La atom inserted into amorphous Al2O3, charge +3, mean over cells' lowest sites by DFT (r2SCAN) (remark: a learned potential made the glass) => net Bader charge of La 2.19 e, total magnetisation 0 Bohr magnetons
A-type La2O3, La-site Sn (Sn_La), charge -1 by DFT (r2SCAN) => La Bader charge (mean of 2 atoms, 3.8 Å from defect centre) 2.09 e, La Bader charge (mean of 3 atoms, 3.9 Å from defect centre) 2.08 e, Bader atomic charge at a single O site (distance to defect centre: 5.5 Å) -1.36 e